Within r²SCAN+rVV10//rev-vdW-DF2, the reaction Ir(hfac)(CO)2* → Ir(hfac)(CO)* + CO* on Ir(111) precovered with 4.3 C2H5 per nm² (1.61 nm² cell, hfac: hexafluoroacetylacetonate) (remark: the same calculation in rev-vdW-DF2 missed its lab check on clean surfaces' barriers; any barrier to entering the layer is left out) is found to have an ETS relative to the gas-phase reactant of -2.17 eV. Within B3LYP-D4/C-PCM, the transition state in the aqueous oxidation of the Ge-Ge bond of Ge(GeH3)3-GeH3 (a cluster model of germanium) by H2O2 with NH3 (3 further explicit waters, etchant at 1 mol/L, its parts already together, one-step oxidation; at this point: 2 Ge-O bonds form, Ge-Ge breaks, O-O breaks and H transfer) is found to have a Ge–Ge(leaving group) distance of 2.605 Å, a modulus of the imaginary frequency ωi of 528 cm-1, an interatomic distance r(Ge-O) for the developing bond of 2.521 Å and a bond angle between the attacking and departing groups of 47 degrees. Within ωB97M-V/C-PCM//B3LYP-D4, Si-O bond breaking by H3PO4(aq) in SiO2 modeled as a Si(OSiH3)(OH)F-OSiH3 cluster (explicit solvation by 3 further H2O, 1 mol dm⁻³ etchant, by an associative mechanism) (remark: this method missed its lab check; a structure keeps a stray imaginary mode) is found to have a free-energy difference at 25 °C (first intermediate, an adduct, minus separated reactants) of 33.8 kJ/mol. Within LAK on r²SCAN geometries, a Zn atom (bonded to 4 O; 3.52 Å from the defect) at an O vacancy holding one H (charge +1; as H on metal; the missing O was bonded to 2 In and 1 Ga; nearest metals In at 1.9 Å, In at 2.1 Å, Ga at 2.8 Å, Zn at 3.3 Å and Ga at 3.4 Å) in amorphous indium gallium zinc oxide with an atomic ratio of In:Ga:Zn = 1:3:2 (remark: such values missed their lab check; a learned potential made the glass) is found to have a ⁶⁷Zn C_Q of 24.0 MHz. Within r²SCAN+rVV10, the etch step I(g) → I (on its neighbour Si and a further Si), with the surface's Si-Si parted (the first reaction of I• near the Si-Si back bond of (*Si)2(*SiH)SiI) on (2×1)-reconstructed Si(100) carrying one H on every dimer atom (1.18 nm² surface cell) (remark: this method missed its lab check on barriers; a barrierless path may exist; a lower path may exist; another bond may react more easily; semilocal DFT tends to lower or remove radicals' barriers; the gas has taken charge in one state, which semilocal DFT tends to put too low; the saddle may be that of another motion) is found to have a barrier height measured from the adsorbed state of 0.31 eV. An ordered monolayer of the sulfonic acid C4H10O3S (R-SO3H → RSO3* + H*, R = butyl, H* on a surface anion) on clean (10-10) facet of GaN (1-molecule cell, 3.04 molecules/nm²) was studied in BEEF-vdW on rev-vdW-DF2 geometries (remark: not checked against measurements), where its SAM formation energy per molecule vs the unfunctionalized surface and gas-phase precursor (negative if exothermic) equals -3.79 eV. an O vacancy in amorphous In-Ga oxide (In:Ga = 2:1) (mean over sites) was studied in HISS + transition-state theory with r²SCAN prefactors (remark: a learned potential made the glass; not checked against measurements; leaves out hops that are too fast for the theory, which lowers the mean), where its log10 of the vacancy hop rate (s⁻¹), lowest-barrier hop, charge state +2, 100 °C equals 4.1 and its log10 of the vacancy hop rate (s⁻¹), lowest-barrier hop, charge state +2, 250 °C equals 6.6. An ordered monolayer of the thiol C8H18S (R-SH → RS* + H*, R = octyl, H* on a surface anion) on adsorbate-free monoclinic ZrO2(001) surface was studied in optB88-vdW on rev-vdW-DF2 geometries (remark: not checked against measurements; the surface may rebuild to a lower form; a small difference, which magnifies errors; at one density or more, includes a rearrangement of the surface), where its grafting energy per additional molecule between grafting densities of 2.48 and 3.73 nm⁻² (negative = favourable) equals -2.4 eV. An O atom (neighbours Ga at 1.88 Å (which has 5 O), Ga at 1.88 Å (5 O), Ga at 1.97 Å (5 O)) in amorphous indium-gallium oxide (1:5 In:Ga) (pristine, quenched model 4, 1 eV broadening, energies calibrated against the measured ZnO peak) was studied in r²SCAN with half a core hole (remark: not checked against measurements; a learned potential made the glass), where its O K-edge XANES peak height (absolute cross section, peak 1 of 3) equals 1.37 Mb, its maximum cross-section σ_max of O K-edge absorption peak 2 of 3 equals 1.00 Mb and its peak absorption cross section σ_peak at the oxygen K edge (3rd peak out of 3) equals 0.53 Mb. Within PBEsol on HSE06 geometries, a defect pair of vanadium substituting for silicon and an interstitial hydrogen atom in 4H-carborundum (4H polytype, charge 0, spin 1, on the quasi-cubic site of Si, about Cs symmetry, nucleus: Si with 4 C at 1.84 to 1.93 Å, 2.73 Å from the atom with the most spin, mean of 2 alike) (remark: the isotropic part lacks core polarization) is found to have a Si-29 contact hyperfine constant of -21.7 MHz and an anisotropic part b of the silicon-29 hyperfine interaction (where A∥ = a + 2b) of -0.85 MHz. Within HSE06, a sulfur–scandium defect pair (S_O–Sc_Hf) in monoclinic hafnium(IV) oxide (ground-state configuration in each charge state) (remark: not checked against measurements) is found to have a (+1/-1) charge transition level above the VBM at -1.5% hydrostatic volume change of 2.370 eV, a (+1/-1) charge transition level above the VBM at +1.5% hydrostatic volume change of 2.371 eV, a thermodynamic transition level ε(+1/-1) relative to the valence band maximum under -2% biaxial strain in the (001) plane of 2.502 eV, a thermodynamic transition level ε(+1/-1) relative to the valence band maximum under +2% biaxial strain in the (001) plane of 2.300 eV, a (+1/-1) charge transition level above the VBM at -1% strain under uniaxial stress along [100] of 2.381 eV and a (+1/-1) charge transition level above the VBM at +1% strain under uniaxial stress along [100] of 2.364 eV. the reaction Zr(N(CH3)2)3Cp(g) + 5/2 [AlCl3]2(g) + 15/2 H2(g) → ZrAl3(s) + 2 AlHCl2(g) + 3 CH3NCH2(g) + 5/2 C2H4(g) + 11 HCl(g) was studied in rev-vdW-DF2 (remark: this method missed its lab check, putting depositions too far uphill), where its reaction energy without zero-point or thermal corrections equals 18.91 eV, its Gibbs free energy of reaction at 200 °C and 1 bar partial pressure of each gas equals 12.68 eV, its Gibbs free energy of reaction at 300 °C and 1 bar partial pressure of each gas equals 11.44 eV and its Gibbs free energy of reaction at 400 °C and 1 bar partial pressure of each gas equals 10.22 eV. Within PBEsol ΔSCF on r²SCAN+rVV10 geometries, a C atom (in C2H5O; bonded to 2 H, O and C) of reacted EtOH (split into C2H5O (on Al) and H (on O)) on clean a-Al2O3 slab (surface coverage 0.90 nm⁻²) (remark: not checked against measurements; one small patch, and a learned potential made the glass; other products may be lower) is found to have a C 1s binding energy shift relative to gas-phase C2H5OH (C bonded to 2 H, O and C) of -0.59 eV. O interstitial near the amorphous Al2O3/amorphous InGaZn4O7 interface (4.3 Å into the amorphous InGaZn4O7 from interface 1, bonded to 1 Ga + 1 In + 2 Zn at charge 0, bonded to 2 Al + 1 In + 1 Zn at charge -2, Fermi level at the VBM of amorphous InGaZn4O7, against O2 molecules) was studied in HSE06 (remark: one site in one model; its depth differs with its charge; not checked against measurements), where its formation energy for a defect charge of -1 equals 3.40 eV. 4H-SiC:Se (P63mc, 1.56% of Si sites, [Se] = 7.6×10²⁰ cm⁻³) (dopants: neutral and periodic, site: quasi-cubic, neighbors: 4 C, lattice: undoped r2SCAN, site symmetry: 3m, SOC: off) was studied in HSE06 on r²SCAN geometries (remark: not checked against measurements), where its calculated energy gap of the pure host crystal equals 3.136 eV. The recoil ejection of O from the surface of bare wurtzite ZnO(10-10) (1.34 nm² slab at 0 K, O launched at 8.016 eV along the outward normal from 0.99 Å below the top atom, 4 bonds to substrate Zn, single run) was studied in r²SCAN molecular dynamics, where its potential energy change at 57.2 fs equals 6.47 eV and its potential energy change at 74.89 fs equals 6.75 eV.